First-principles data

| crystal | space group | case | theory | remark | result |
|---|---|---|---|---|---|
| an isolated pair of neutral Ti and Te atoms | - | lowest electronic state found, relative to the separate atoms | scalar-relativistic PBE0 | not checked against measurements | interaction energy at a separation of 1.2 Å 77.00 eV; interaction energy at a separation of 1.3 Å 51.19 eV; interaction energy at a separation of 1.4 Å 34.07 eV; interaction energy at a separation of 1.5 Å 22.31 eV; interaction energy at a separation of 1.6 Å 13.90 eV; interaction energy at a separation of 1.8 Å 3.788 eV |
| amorphous indium gallium zinc oxide with an atomic ratio of In:Ga:Zn = 5:1:3 | - | O atom (bonded to 1 In and 2 Ga at 1.85 to 2.24 Å), quenched, defect-free, sample ID 3 | r²SCAN with semicore states | such values missed their lab check; a learned potential made the glass | ¹⁷O quadrupole coupling C_Q (eQV_zz/h) -4.79 MHz |
| β-silicon carbide | - | Mg interstitial (Mg_i), +2 charge state, 1 × 10²⁰ defects per cm³, excluding phonon scattering by free carriers | HSE06 (partly with r²SCAN force constants) + T-matrix and Boltzmann transport | the same calculation in r2SCAN missed its lab check on dopants that give free carriers; the defect's scattering is probably a little low; may not be converged in the phonon mesh | k_L (T = 200 K) 460 W/(m·K); k_L (T = 400 K) 217 W/(m·K); k_L (T = 600 K) 148 W/(m·K) |
| SiH3F* → SiH2F* + H* step on the Si-terminated PtSi(011) slab (axes b < a < c) | - | - | RPBE//rev-vdW-DF2 | the reactant is unbound in this method, so this means little | energy barrier for the surface reaction from the adsorbed initial state 0.45 eV |
| amorphous indium gallium zinc oxide with an atomic ratio of In:Ga:Zn = 10:1:1 | - | O atom (bonded to 2 Ga and 1 Zn; 2.84 Å from the defect) at an O vacancy holding two H (charge 0; as two H on metals; the missing O was bonded to 2 In, 1 Ga and 1 Zn; nearest metals Ga at 2.2 Å, Zn at 2.2 Å, In at 2.2 Å, In at 2.3 Å and In at 3.6 Å) | r2SCAN | such values missed their lab check; a learned potential made the glass | ¹⁷O quadrupole coupling C_Q (eQV_zz/h) 4.39 MHz; asymmetry η_Q of the quadrupole coupling tensor 0.33 |
| amorphous Al2O3 surface with F at an areal density of 7.2 atoms/nm² | - | surface Al atom (bonded to F and 4 O, and to Cl of the adsorbate; 1.8 Å below the adsorbate-free surface's top heavy atom) beside intact adsorbed HCl, at a coverage of 0.90/nm² | PBEsol ΔSCF on r²SCAN+rVV10 geometries | its lab check passed, but had no case like this; one small patch, and a learned potential made the glass; the surface is metastable, as it has a lower form; a bond of the surface opens | aluminum 2p3/2 core-electron binding energy shift (ΔCEBE) from the same level in the substrate 0.67 eV |
| perovskite SrTiO3 with 1 Sr replaced by Y and 1 Ti by Al in a supercell of 8 formula units | - | space group P1, single quasi-random configuration, relaxed stress-free cell, referred to pseudocubic axes a ≤ b ≤ c | LDA | not checked against measurements; the cell is polar, so this may be a frozen ferroelectric's response; omits the quantum motion that keeps real SrTiO3 non-polar; includes local shifts around the defects | ionic polarization calculated from formal charges 9.3 μC/cm² |
| cyclic adsorbate cyclo[CH(CH2CH3)CH2CH2CH2CH2CH2] on a Ru(0001) slab | - | - | detailed balance with unit sticking on rev-vdW-DF2 | this method missed its lab check on binding energies | common logarithm of the desorption rate coefficient k_des in s⁻¹ at 200 °C 6.8; common logarithm of the desorption rate coefficient k_des in s⁻¹ at 300 °C 8.5; common logarithm of the desorption rate coefficient k_des in s⁻¹ at 400 °C 9.7 |
| non-crystalline InGaZnO4 | - | O atom (neighbours Ga at 1.83 Å (which has 4 O), In at 2.07 Å (6 O), In at 2.13 Å (6 O)), defect-free, quenched sample 8, rearranged to a lower-energy structure, broadened by 1 eV, energy axis aligned to the experimental ZnO peak | r²SCAN with a full core hole | not checked against measurements; a learned potential made the glass | cross section at the 1st of 3 maxima in the O K-edge NEXAFS spectrum 0.77 Mb; O K-edge XANES peak height (absolute cross section, 2nd of 3 peaks) 0.79 Mb; O K-edge XAS peak height (absolute cross section, 3rd of 3 peaks) 0.91 Mb |
| H_i near the interface of Si0.5Ge0.5 pseudomorphically grown on Si(001) | - | d = 4.2 Å from interface 1 into Si0.5Ge0.5, q = +1: 2 Si neighbours, q = -1: 1 Si neighbours | HISS | one site in one model; shallow levels aren't counted | charge state with minimum formation energy at the Si0.5Ge0.5 VBM 1 e; favored charge state under n-type-limit conditions, E_F = E_C of Si0.5Ge0.5 -1 e |
| monoclinic (P21/c) Hf0.5Zr0.5O2 with Si on 6.25% of the cation sites | - | clamped to the polar phase's (111) plane at -2% biaxial strain, in its own lowest orientation, one quasi-random Hf15Zr15Si2O64 cell | r²SCAN+rVV10 | not checked against measurements; the monoclinic phase is strongly distorted | energy difference from the polar Pca2_1 film, E − E_film(Pca2_1) -25.0 meV per formula unit |
| cubic CoSi2 (cobalt disilicide) | Fm-3m, #225 | free-standing wire, 1.01 nm across and running along [110],, periodic Co8Si16 cell of 24 atoms, current parallel to the wire at 300 K, weighted by atomic-sphere projections | r2SCAN | magnetic here, unlike the bulk, perhaps spuriously; another spin state competes; the k-mesh may miscount a channel | fraction of the ballistic conductance carried by undercoordinated atoms 85.0 % |
| W(110) (clean surface) | - | N atom (bonded to N, and to 3 W of the surface; one of 2 alike) of intact adsorbed N2, at a coverage of 0.88/nm² | RPBE ΔSCF on r²SCAN+rVV10 geometries | not checked against measurements | N 1s core-level shift (CLS) in binding energy from N bonded to N in the free N2 molecule, after addition of the adsorbate-free work function -6.43 eV |
| cubic AlAs (aluminum arsenide) | F-43m, #216 | pure shear stress on the (111) plane in the [1-10] direction | r2SCAN | - | length of the most stretched Al–As bond at 17.5% shear strain 2.482 Å; length of the most stretched Al–As bond at 21% shear strain 2.492 Å; length of the most stretched Al–As bond at 24.5% shear strain 2.502 Å; length of the most stretched Al–As bond at 28% shear strain 2.514 Å; length of the most stretched Al–As bond at 31.5% shear strain 2.527 Å; length of the most stretched Al–As bond at 35% shear strain 2.539 Å |
| gallium zinc oxide (amorphous, 5 Ga per 1 Zn) | - | Ga atom (with a share of the trapped electrons; neighbours O at 1.90, 1.91 and 2.09 Å; nearest metal Ga at 2.54 Å; 1.79 Å from the defect) at an O vacancy holding one H (charge -1; as H on metal; the missing O was bonded to 2 Ga and 1 Zn; nearest metals Ga at 1.2 Å, Ga at 1.8 Å, Zn at 2.5 Å, Ga at 3.3 Å and Ga at 3.3 Å) | r²SCAN ΔSCF | not checked against measurements; a learned potential made the glass; metals trap two of the electrons, and in HSE06 such forms are almost never as stable as charge +1; without the cell's charged background, about 0.2 eV higher per unit of positive charge | Ga 2p core-level shift (CLS) from the mean Ga binding energy in the pristine film -0.93 eV |
| a-Si3N4 slab terminated by NH2 (4.3 nm⁻²) and NH (4.3 nm⁻²) | - | MoCl5 adsorbed on a full inhibitor layer of benzenethiol (bound by PhSH + NH2* → C6H5S* + NH3; 3.4 per nm²), less one molecule per cell,, 1.16 nm² of surface per supercell | transition-state theory on optB88-vdW//r²SCAN+rVV10 | not checked against measurements; one patch of a glass that a learned potential made; the slab has a lower form; with estimated vibrations | Arrhenius activation energy for molecular desorption (400 °C) 1.35 eV; log10[k_des,mol (s⁻¹)] at 250 °C 6.0; log10[k_des,mol (s⁻¹)] at 400 °C 9.0; log10[k_des,mol (s⁻¹)] at 550 °C 10.8 |
| hydroxylated β-Ga2O3(010), with 5.8 terminal OH and 5.8 bridging OH per nm² | - | surface O atom (bonded to H and Ga; accepting 2 H bonds from O; 0.6 Å below the surface's top heavy atom; one of 2 alike) | r²SCAN on r²SCAN+rVV10 geometries | - | ground-state partial charge on O from Bader analysis -1.32 e; O Bader charge (core-hole state, incl. hole charge) -0.80 e |
| zinc blende SiGe | - | Co incorporated on the Si sublattice (Co_Si), ordered alloy, total magnetic moment 2 μB for q = -1 and 3 μB for q = -2 | HSE06 | - | mass-weighted lattice relaxation ΔQ between the -1 and -2 charge states 1.73 amu^½ Å; largest atomic displacement between the -1 and -2 charge states 0.09 Å |
| gaseous WF5(NHMe) | - | name: pentafluoro(methylamido)tungsten | ωB97M-V//ωB97X-D3(BJ) | not checked against measurements; the ion is at best metastable | adiabatic IE 9.59 eV |
| Ru_6 on the (101) surface of α-cristobalite SiO2 bearing 4.9 F atoms per nm² | - | best structure from the search, no reaction with the substrate | HSE06+D3(BJ)//r²SCAN+rVV10 | the same calculation in r2SCAN+rVV10 missed its lab check; rests on an intact structure that is metastable against reacting with the surface; the program warned about an electronic state | binding energy per atom relative to isolated adatoms (positive = bound) 2.52 eV; mean adsorption energy per atom relative to free atoms (positive = exothermic) 2.81 eV; fragmentation energy into adsorbed clusters of 4 and 2 atoms 4.98 eV |
| amorphous indium gallium zinc oxide with an atomic ratio of In:Ga:Zn = 2:3:1 | - | O atom (neighbours Ga at 1.86 Å (which has 4 O), Ga at 2.04 Å (4 O), Zn at 2.13 Å (4 O), In at 2.20 Å (6 O); 2.71 Å from the defect) at an O vacancy holding two H (charge 0; as two H on metals; the missing O was bonded to 1 In and 2 Ga; nearest metals Ga at 1.8 Å, In at 2.1 Å, Ga at 2.5 Å, Zn at 3.3 Å and Ga at 3.4 Å) | r²SCAN ΔSCF | not checked against measurements; a learned potential made the glass | O 1s core-level shift (CLS) from the mean O binding energy in the pristine film 0.07 eV |
| amorphous In-Zn oxide (In:Zn = 2:1) | - | O atom (bonded to 4 In; 3.35 Å from the defect) at interstitial H (charge -1; as H on metal; nearest metals In at 1.9 Å, In at 1.9 Å, In at 3.0 Å, In at 3.1 Å and In at 3.4 Å) | LAK on r²SCAN geometries | such values missed their lab check; a learned potential made the glass; the structure isn't a minimum in HSE06; usually not the lowest form at this charge | ¹⁷O quadrupole coupling C_Q (eQV_zz/h) -1.50 MHz |
| tetragonal Ta3Ru5B2 | P4/mbm, #127 | structure optimized with r2SCAN | r²SCAN + SOC | - | ρ₀λ product along a (constant mean free path approximation) 238 ×10⁻¹⁶ Ω m²; c-axis ρ₀λ figure of merit in the constant-mean-free-path approximation 15.4 ×10⁻¹⁶ Ω m²; product of bulk resistivity and electron mean free path ρ_0λ (constant λ, conductivity averaged over directions) 40.9 ×10⁻¹⁶ Ω m² |
| CHC(O)O(a) → CHCO(a) + O(a) on the Cu(111) facet | - | - | optB88-vdW//rev-vdW-DF2 | not checked against measurements | reaction energy with each species adsorbed separately -0.04 eV |